DFT results

Formula  Symmetry  Method  Remark  Result
Al3AsTe3  Cm  r²SCAN and r²SCAN+rVV10  signs depend on the cell's orientation  ions' part of the Pockels coefficient (r42) 0.44 pm/V; ions' part of the Pockels coefficient (r23) -0.05 pm/V; ions' part of the Pockels coefficient (r31) 0.18 pm/V; ions' part of the Pockels coefficient (r53) -0.16 pm/V; ions' part of the Pockels coefficient (r21) 0.29 pm/V; ions' part of the Pockels coefficient (r62) 0.08 pm/V
Sr3WN4  Pmn21  r2SCAN meta-GGA  signs depend on the cell's orientation  ions' part of the Pockels coefficient (r33) 3.15 pm/V; ions' part of the Pockels coefficient (r23) -1.08 pm/V; ions' part of the Pockels coefficient (r13) -0.96 pm/V; ions' part of the Pockels coefficient (r51) -0.49 pm/V; ions' part of the Pockels coefficient (r42) -0.16 pm/V
ordered AgBSe0.5S1.5  C2  r2SCAN meta-GGA  signs depend on the cell's orientation  ions' part of the Pockels coefficient (r32) -0.58 pm/V; ions' part of the Pockels coefficient (r61) 0.72 pm/V; ions' part of the Pockels coefficient (r12) 0.65 pm/V; ions' part of the Pockels coefficient (r43) 0.16 pm/V; ions' part of the Pockels coefficient (r63) -0.55 pm/V; ions' part of the Pockels coefficient (r52) -0.40 pm/V
HfZrSeS5  Pm  r²SCAN and r²SCAN+rVV10  signs depend on the cell's orientation  ions' part of the Pockels coefficient (r11) 1.51 pm/V; ions' part of the Pockels coefficient (r33) 0.63 pm/V; ions' part of the Pockels coefficient (r21) 0.34 pm/V; ions' part of the Pockels coefficient (r62) 0.32 pm/V; ions' part of the Pockels coefficient (r51) 0.06 pm/V; ions' part of the Pockels coefficient (r13) -0.25 pm/V
CuAlGeS4  I-4  r2SCAN meta-GGA  signs depend on the cell's orientation  ions' part of the Pockels coefficient (r63) -1.00 pm/V; ions' part of the Pockels coefficient (r41) -0.68 pm/V; ions' part of the Pockels coefficient (r13) 0.03 pm/V; ions' part of the Pockels coefficient (r51) 0.27 pm/V
BaAgB3S6  Cc  r2SCAN meta-GGA  signs depend on the cell's orientation  ions' part of the Pockels coefficient (r33) -3.14 pm/V; ions' part of the Pockels coefficient (r11) -0.15 pm/V; ions' part of the Pockels coefficient (r62) -0.18 pm/V; ions' part of the Pockels coefficient (r21) 0.01 pm/V; ions' part of the Pockels coefficient (r51) 0.79 pm/V; ions' part of the Pockels coefficient (r23) 0.46 pm/V
La2Si2O7  P1  r2SCAN meta-GGA  signs depend on the cell's orientation  ions' part of the Pockels coefficient (r11) 0.83 pm/V; ions' part of the Pockels coefficient (r21) -0.72 pm/V; ions' part of the Pockels coefficient (r22) -0.66 pm/V; ions' part of the Pockels coefficient (r33) 0.67 pm/V; ions' part of the Pockels coefficient (r51) -0.47 pm/V; ions' part of the Pockels coefficient (r62) -0.33 pm/V
RbB3O5  P212121  r2SCAN meta-GGA  signs depend on the cell's orientation  ions' part of the Pockels coefficient (r52) -0.51 pm/V; ions' part of the Pockels coefficient (r63) -0.39 pm/V; ions' part of the Pockels coefficient (r41) -0.38 pm/V
Ba3MgTaNbO9  P3m1  r2SCAN meta-GGA  signs depend on the cell's orientation  ions' part of the Pockels coefficient (r51) 1.75 pm/V; ions' part of the Pockels coefficient (r22) 1.10 pm/V; ions' part of the Pockels coefficient (r13) 0.74 pm/V; ions' part of the Pockels coefficient (r33) 0.71 pm/V
WOBr4  I4  r²SCAN and r²SCAN+rVV10  signs depend on the cell's orientation  ions' part of the Pockels coefficient (r33) 15.2 pm/V; ions' part of the Pockels coefficient (r13) 1.85 pm/V; ions' part of the Pockels coefficient (r51) 1.05 pm/V; ions' part of the Pockels coefficient (r41) 0.51 pm/V
wurtzite ZnSe  P63mc  r2SCAN meta-GGA  signs depend on the cell's orientation  ions' part of the Pockels coefficient (r33) -0.24 pm/V; ions' part of the Pockels coefficient (r13) 0.23 pm/V; ions' part of the Pockels coefficient (r51) 0.20 pm/V
CdMoTeO6  P-421m  r²SCAN and r²SCAN+rVV10  signs depend on the cell's orientation  ions' part of the Pockels coefficient (r41) -3.55 pm/V; ions' part of the Pockels coefficient (r63) -1.13 pm/V
ordered ZnSe0.75S0.25  R3m  r2SCAN meta-GGA  signs depend on the cell's orientation  ions' part of the Pockels coefficient (r33) -0.27 pm/V; ions' part of the Pockels coefficient (r22) -0.25 pm/V; ions' part of the Pockels coefficient (r51) 0.17 pm/V; ions' part of the Pockels coefficient (r13) 0.16 pm/V
NaSm3GeS7  P63  r2SCAN meta-GGA  signs depend on the cell's orientation  ions' part of the Pockels coefficient (r13) 1.73 pm/V; ions' part of the Pockels coefficient (r33) -1.06 pm/V; ions' part of the Pockels coefficient (r41) -0.14 pm/V; ions' part of the Pockels coefficient (r51) 0.24 pm/V
ordered Mg0.25Hg0.5Cd0.25S  I-42m  r²SCAN and r²SCAN+rVV10  signs depend on the cell's orientation  ions' part of the Pockels coefficient (r41) -6.47 pm/V; ions' part of the Pockels coefficient (r63) -2.79 pm/V
Ca4MgAl2Si3O14  P1  r2SCAN meta-GGA  signs depend on the cell's orientation  ions' part of the Pockels coefficient (r53) 0.68 pm/V; ions' part of the Pockels coefficient (r33) 0.66 pm/V; ions' part of the Pockels coefficient (r31) 0.44 pm/V; ions' part of the Pockels coefficient (r23) 0.48 pm/V; ions' part of the Pockels coefficient (r12) 0.38 pm/V; ions' part of the Pockels coefficient (r43) -0.31 pm/V
Cu2MgSiSe3S  Cm  r2SCAN meta-GGA  signs depend on the cell's orientation  ions' part of the Pockels coefficient (r42) -0.34 pm/V; ions' part of the Pockels coefficient (r51) 0.48 pm/V; ions' part of the Pockels coefficient (r23) 0.22 pm/V; ions' part of the Pockels coefficient (r13) -0.08 pm/V; ions' part of the Pockels coefficient (r33) 0.06 pm/V; ions' part of the Pockels coefficient (r62) 0.06 pm/V
Ag3WO3F3  R3  r2SCAN meta-GGA  signs depend on the cell's orientation  ions' part of the Pockels coefficient (r33) 5.62 pm/V; ions' part of the Pockels coefficient (r51) -2.45 pm/V; ions' part of the Pockels coefficient (r22) 1.64 pm/V; ions' part of the Pockels coefficient (r13) 2.41 pm/V; ions' part of the Pockels coefficient (r11) -0.08 pm/V; ions' part of the Pockels coefficient (r41) 0.63 pm/V
CaSc2HfS6  R3  r2SCAN meta-GGA  signs depend on the cell's orientation  ions' part of the Pockels coefficient (r11) -2.47 pm/V; ions' part of the Pockels coefficient (r51) -1.42 pm/V; ions' part of the Pockels coefficient (r13) -0.90 pm/V; ions' part of the Pockels coefficient (r22) -0.61 pm/V; ions' part of the Pockels coefficient (r41) -0.24 pm/V; ions' part of the Pockels coefficient (r33) 0.03 pm/V
ordered CdTe0.75Se0.25  R3m  r²SCAN and r²SCAN+rVV10  signs depend on the cell's orientation  ions' part of the Pockels coefficient (r33) 0.13 pm/V; ions' part of the Pockels coefficient (r22) 0.55 pm/V; ions' part of the Pockels coefficient (r13) -0.45 pm/V; ions' part of the Pockels coefficient (r51) -0.40 pm/V
AgZn2AlTe4  I-42m  r²SCAN and r²SCAN+rVV10  signs depend on the cell's orientation  ions' part of the Pockels coefficient (r41) 0.39 pm/V; ions' part of the Pockels coefficient (r63) 0.21 pm/V
CsPO2N2H4  P43212  r2SCAN meta-GGA  signs depend on the cell's orientation  ions' part of the Pockels coefficient (r41) 0.06 pm/V
BaAg2GeSeS3  P1  r²SCAN and r²SCAN+rVV10  signs depend on the cell's orientation  ions' part of the Pockels coefficient (r43) -2.68 pm/V; ions' part of the Pockels coefficient (r53) -2.51 pm/V; ions' part of the Pockels coefficient (r11) 1.36 pm/V; ions' part of the Pockels coefficient (r22) 1.21 pm/V; ions' part of the Pockels coefficient (r62) -1.24 pm/V; ions' part of the Pockels coefficient (r21) -1.12 pm/V
CaBi2HfO6  R3  r2SCAN meta-GGA  signs depend on the cell's orientation  ions' part of the Pockels coefficient (r33) -11.6 pm/V; ions' part of the Pockels coefficient (r13) -10.8 pm/V; ions' part of the Pockels coefficient (r51) -9.48 pm/V; ions' part of the Pockels coefficient (r22) -6.78 pm/V; ions' part of the Pockels coefficient (r41) -4.06 pm/V; ions' part of the Pockels coefficient (r11) -3.36 pm/V
BiAlO3  Pmc21  r2SCAN meta-GGA  signs depend on the cell's orientation  ions' part of the Pockels coefficient (r51) 9.84 pm/V; ions' part of the Pockels coefficient (r33) 7.46 pm/V; ions' part of the Pockels coefficient (r42) 4.55 pm/V; ions' part of the Pockels coefficient (r23) 3.49 pm/V; ions' part of the Pockels coefficient (r13) 2.72 pm/V
GaAl3Sb4  P-43m  r²SCAN and r²SCAN+rVV10  signs depend on the cell's orientation  ions' part of the Pockels coefficient (r41) 0.70 pm/V
Ca4GeS5  I4  r2SCAN meta-GGA  signs depend on the cell's orientation  ions' part of the Pockels coefficient (r33) -5.94 pm/V; ions' part of the Pockels coefficient (r51) -7.35 pm/V; ions' part of the Pockels coefficient (r41) 1.35 pm/V; ions' part of the Pockels coefficient (r13) -0.56 pm/V
chalcopyrite CdSiAs2  -  r2SCAN meta-GGA  signs depend on the cell's orientation  ions' part of the Pockels coefficient (r63) 0.07 pm/V; ions' part of the Pockels coefficient (r41) 0.38 pm/V
defect chalcopyrite CdAl2Te4  -  r²SCAN and r²SCAN+rVV10  signs depend on the cell's orientation  ions' part of the Pockels coefficient (r41) -0.78 pm/V; ions' part of the Pockels coefficient (r63) -0.20 pm/V; ions' part of the Pockels coefficient (r51) -0.02 pm/V; ions' part of the Pockels coefficient (r13) -0.06 pm/V
Y2AgCuO4  P-6m2  r2SCAN meta-GGA  signs depend on the cell's orientation  ions' part of the Pockels coefficient (r22) -0.13 pm/V
sillenite Bi12SiO20  -  r2SCAN meta-GGA  signs depend on the cell's orientation  ions' part of the Pockels coefficient (r41) -2.03 pm/V
LiZnPO4·H2O  Pna21  r2SCAN meta-GGA  signs depend on the cell's orientation  ions' part of the Pockels coefficient (r42) 0.61 pm/V; ions' part of the Pockels coefficient (r23) 0.55 pm/V; ions' part of the Pockels coefficient (r13) 0.36 pm/V; ions' part of the Pockels coefficient (r33) 0.05 pm/V; ions' part of the Pockels coefficient (r51) 0.21 pm/V